Computed values

crystal; case; functional; remark; result
amorphous MoO₃ with 4.1 OH/nm² (model of the native oxide on Mo); full inhibitor layer of butanal (bound by butanal → C4H8O*), 1.46 nm² cell, 4.8 molecules per nm²; r2SCAN+rVV10; "this method missed its lab check on layers' densities and losses; one patch of a glass that a learned potential made; some protons have moved; this layer may not form"; "average energy change of the reaction per molecule -0.66 eV; reaction energy for reinstating the most weakly bound molecule in the layer -0.61 eV"
second transition state in the aqueous cleavage of the Si-N bond of Si(NHSiH3)3-NH2 (a cluster model of silicon nitride) by water (helped by NH4⁺); "3 further explicit waters, etchant at 1 mol/L, associative path; at this point: Si-N breaks"; ωB97M-V/SMD//B3LYP-D4; -; "Si-N WBO (bond to leaving group) 0.20; IAO charge on the central Si atom 1.74 e; net atomic charge of the leaving N from IAO population analysis -0.81 e"
Al₀.₆₇Sc₀.₃₃N:Ga (8.33 cat%), layered hexagonal structure with the layers fixed flat; clamped to the wurtzite phase's (0001) plane at 0% biaxial strain, one quasi-random Al28Sc16Ga4N48 cell; HSE06 on r2SCAN+rVV10 geometries; not checked against measurements; energy relative to the wurtzite film 245.2 meV per formula unit
diffusion of the Si vacancy along the coincidence interface of tetragonal MoSi2(110) with Ti-terminated TiN(111); matched at 4:9 surface cells, rotated by 0.1°, TiN strained by 0.9% and 0.6%; DFT (PBEsol); "the same calculation in r2SCAN missed its lab check; an idealized interface"; "barrier height for diffusive migration along [1̄11] 1.66 eV; Em in the plane, perpendicular to [1̄11] 1.66 eV; migration barrier along the easiest direction, referenced to bulk 1.08 eV; migration barrier in the easiest direction minus the bulk's, plus the segregation energy -0.27 eV"
amorphous phase of In-Ga-Zn-O with 4:2:3 cation stoichiometry; "Ga atom (bonded to 5 O; 3.96 Å from the defect) at an O vacancy holding one H (charge -1; as H on metal; the missing O was bonded to 3 In; nearest metals In at 1.7 Å, In at 2.1 Å, In at 2.3 Å, Ga at 3.0 Å and Zn at 3.1 Å)"; DFT (r2SCAN); "such values missed their lab check; a learned potential made the glass; it may ionize in a larger cell; metals trap two of the electrons, and in HSE06 such forms are almost never as stable as charge +1"; "C_Q (e²qQ/h) of ⁷¹Ga 10.9 MHz; EFG asymmetry parameter η 0.63"
gas-phase dissociation ZnHEt⁺ → ZnEt⁺ + H; -; ωB97M-V//ωB97X-D3(BJ); not checked against measurements; D(0 K) 1.53 eV
one N atom replacing one O atom in amorphous In-Ga-Zn oxide (In:Ga:Zn atomic ratio 10:1:1); at an O site originally bonded to Ga at 1.84 Å, In at 2.04 Å, In at 2.14 Å; DFT (r2SCAN); "a learned potential made the glass; not checked against measurements, and a related check on crystals missed; a single hole may be bound too weakly; one site in one model"; "charge-state transition level (+/0) under the CBM 0.52 eV; charge-state transition level (0/-) under the CBM 0.40 eV; charge-state transition level (+/0) referenced to the VBM 0.47 eV; charge-state transition level (0/-) referenced to the VBM 0.60 eV"
HI(a) + F(a) → HF(a) + I(a) on Ru(0001); -; rev-vdW-DF2; -; "iodine-hydrogen distance in the activated complex (bond being broken) 1.70 Å; hydrogen-fluorine distance in the activated complex (bond being formed) 2.31 Å; imaginary frequency of the transition state (magnitude, rigid slab) 47 cm^-1; q_Bader(ads) at the TS -0.48 e; change in forward activation energy on including zero-point energy 0.00 eV"
one tin atom incorporated on the nickel sublattice of NiSi at 0.1 Å below the Ni/Si-terminated (010) face; axes b < a < c, Sn relaxes off the site; BEEF-vdW on rescaled rev-vdW-DF2 geometries; "the same calculation in rev-vdW-DF2 missed its lab check on pure metals; metastable, as a structure with a displaced host atom lies lower"; "substitution energy (Sn taken from solid α-Sn, Ni returned to ferromagnetic solid Ni) 0.32 eV; segregation energy ΔE_seg referenced to a like site 5.0 Å beneath the surface (negative values favour this site) -3.62 eV"
a-Al₂O₃ (7.2 OH/nm²); reaction OH* + pyrrole → NC4H4* + H2O, 1.11 nm² cell, gas at 10 Pa; transition-state theory on HSE06-D3(BJ)//r2SCAN+rVV10; "r2SCAN+rVV10 missed its lab check on sticking probabilities; includes a surface proton's move; one patch of a glass that a learned potential made; other bonds change too; the slab has a lower form"; "Arrhenius activation energy at 250 °C, relative to the adsorbed state 0.98 eV; log10 of the rate constant from the adsorbed state in s⁻¹ at 250 °C 2.1"
5-layer stack of MoS2 in AbA BaB CbC BaB AbA stacking; sites lettered from the bottom, anions in capitals; r2SCAN+rVV10; not checked against measurements; "conduction band edge at K with respect to the vacuum level above the slab -4.444 eV; projected weight of the lowest-energy conduction band state on layer 1 from the bottom 0.00 %; projected weight of the lowest-energy conduction band state on layer 2 from the bottom 0.00 %; projected weight of the lowest-energy conduction band state on layer 3 from the bottom 100 %; projected weight of the lowest-energy conduction band state on layer 4 from the bottom 0.00 %; projected weight of the lowest-energy conduction band state on layer 5 from the bottom 0.00 %"
amorphous indium gallium oxide with an atomic In:Ga ratio of 3:1; "Ga atom (neighbours O at 1.80, 1.86 and 1.87 Å; H at 1.62 Å; nearest metal In at 3.01 Å; 1.62 Å from the defect) at an O vacancy holding one H (charge +1; as H on metal; the missing O was bonded to 1 In and 2 Ga; nearest metals Ga at 1.7 Å, In at 2.2 Å, Ga at 2.4 Å, Ga at 2.7 Å and Ga at 3.5 Å)"; HSE06 on r2SCAN geometries; "such values missed their lab check; a learned potential made the glass; the sign means little, as η is near 1"; "C_Q (e²qQ/h) of ⁷¹Ga 14.9 MHz; EFG asymmetry parameter η 0.92"
4H-silicon carbide; V(C)-mediated O(C) diffusion, path: the lowest for long-range travel within one plane, charge 0; DFT (PBEsol); "a rival form or path lies close; not checked against measurements"; "lowest principal value of the migration dipole tensor, P_saddle − ⟨P_ground⟩ with the ground state averaged over its orientations (positive when it dilates the lattice) -12.1 eV; ΔP2 (ΔP1 ≤ ΔP2 ≤ ΔP3), principal values of the saddle-point elastic dipole minus the orientation-averaged ground-state dipole, positive = expansive 6.3 eV; highest principal value of the activation elastic dipole tensor (saddle point minus orientation-averaged ground state, positive for expansion) 15.1 eV"
the reaction CH3NC(CH3)O* → CH3C(O)NCH2* + H* on Ni(111); -; r2SCAN+rVV10//rev-vdW-DF2; not checked against measurements; ΔE of reaction with adsorbates at infinite separation -0.07 eV
Au adatom on a freestanding InSe monolayer; -; r2SCAN+rVV10; not checked against measurements; formation energy of the neutral defect relative to bulk fcc Au 2.36 eV
interstitial H in amorphous InGaZnO4; mean over 12 sites with 1 Ga + 1 Zn around the site, Fermi level at the conduction band minimum, against ½H2; hybrid DFT (HSE06); "a learned potential made the glass; not checked against measurements"; energy of formation at charge -1, taking only the hydride form for charge -1 1.02 eV